Simulation summary

LaNiIn5 [P4/mmm]; r2SCAN; first-neighbor distance r(Ni–In) 2.74 Å; first-neighbor distance r(La–In) 3.29 Å
monoclinic CdCu2Rb2Cl6 [C2/m, no. 12]; r²SCAN+rVV10; first-neighbor distance r(Cu–Cl) 2.22 Å; first-neighbor distance r(Cd–Cl) 2.61 Å; first-neighbor distance r(Rb–Cl) 3.29 Å
monoclinic RhCaF6 [C2/m, no. 12]; r2SCAN; first-neighbor distance r(Rh–F) 1.89 Å; first-neighbor distance r(Ca–F) 2.23 Å
LiScVF6 [P42nm]; r²SCAN+U; first-neighbor distance r(Sc–F) 2.02 Å; first-neighbor distance r(Li–F) 2.03 Å; first-neighbor distance r(V–F) 2.07 Å
triclinic TiInPbBr6 [P1, no. 1]; r²SCAN+U+rVV10; first-neighbor distance r(Ti–Br) 2.54 Å; first-neighbor distance r(Pb–Br) 2.93 Å; first-neighbor distance r(In–Br) 3.20 Å
orthorhombic Y4LaS5 [Immm, no. 71]; r2SCAN; first-neighbor distance r(Y–S) 2.73 Å; first-neighbor distance r(La–S) 2.81 Å
monoclinic Ge2P2S6 [Pc, no. 7]; r²SCAN+rVV10; first-neighbor distance r(P–S) 2.01 Å; first-neighbor distance r(Ge–S) 2.44 Å
orthorhombic Bi4Pd4Ba3 [Pmmm, no. 47]; r²SCAN+rVV10; first-neighbor distance r(Pd–Bi) 2.67 Å; first-neighbor distance r(Ba–Pd) 3.55 Å; first-neighbor distance r(Ba–Bi) 3.56 Å
triclinic CoZnF5 [P-1, no. 2]; r²SCAN+U; first-neighbor distance r(Co–F) 1.83 Å; first-neighbor distance r(Zn–F) 1.96 Å
Rb2HfW3O12 [R-3m]; r2SCAN; first-neighbor distance r(W–O) 1.88 Å; first-neighbor distance r(Hf–O) 2.06 Å; first-neighbor distance r(Rb–O) 3.14 Å
tetragonal AgLa2Si2 [P4/mbm, no. 127]; r2SCAN; shortest Si–Si distance 2.39 Å; first-neighbor distance r(Ag–Si) 2.97 Å; first-neighbor distance r(La–Si) 3.12 Å
Sc6Bi3Sb2Te [C2/m]; r²SCAN+rVV10; first-neighbor distance r(Sc–Sb) 2.92 Å; first-neighbor distance r(Sc–Bi) 2.94 Å; first-neighbor distance r(Sc–Te) 2.98 Å
monoclinic VTi4Se8 [C2/m, no. 12]; r2SCAN; first-neighbor distance r(Ti–Se) 2.52 Å; first-neighbor distance r(V–Se) 2.58 Å
rhombohedral PuTlLi2O6 [R3, no. 146]; r2SCAN; first-neighbor distance r(Li–O) 1.97 Å; first-neighbor distance r(Pu–O) 2.00 Å; first-neighbor distance r(Tl–O) 2.21 Å
MgCrPuO6 [P21/c]; r2SCAN; first-neighbor distance r(Cr–O) 1.72 Å; first-neighbor distance r(Pu–O) 1.88 Å; first-neighbor distance r(Mg–O) 1.99 Å
monoclinic PuMgCl6 [C2/m, no. 12]; r²SCAN+rVV10; first-neighbor distance r(Mg–Cl) 2.48 Å; first-neighbor distance r(Pu–Cl) 2.58 Å